Calculated properties

HISS predicts that O1 S2 Y2 (space group P4/nmm) (lattice parameters set to Bi2OS2 values) has a calculated smallest direct gap of 1.279 eV and a hole mass (harmonic mean over directions) of 1.018 m_e. LDA gives Fr2NaLiSe2 (space group P-4m2) a calculated smallest direct gap of 1.780 eV.